Calculated properties

HISS run on Si dangling-bond defect (nearest neighbors: two O, one Si) near the Si₀.₇₅Ge₀.₂₅(110)/SiO₂ interface with the Si₀.₇₅Ge₀.₂₅ epitaxially strained to Si, 1.4 Å into the amorphous SiO2 from interface 1, total charge 0, reaction: Si-H + HF → Si-F + H2 (remark: one path at one site in one model; not checked against measurements) finished: energy of the reaction's starting structure, taking the isolated uncharged passivated site plus HF in vacuum as zero = -0.26 eV, energy at the top of the reaction barrier, taking the isolated uncharged passivated site plus HF in vacuum as zero = 1.40 eV, energy of the separated products relative to the separated reactants = -1.37 eV
ωB97M-V//r²SCAN+rVV10 run on methylated a-SiO₂ slab modeling SiOCH, bearing 2.8 Si-CH₃ groups and 1.4 OH groups per nm², reaction O-H* + benzaldehyde → O-(benzaldehyde·H)*, A = 1.45 nm² per cell (remark: r2SCAN+rVV10 missed its lab check on barriers; one patch of a glass that a learned potential made; the slab may have a lower form) finished: transition-state energy referenced to the reactants at infinite separation = 0.85 eV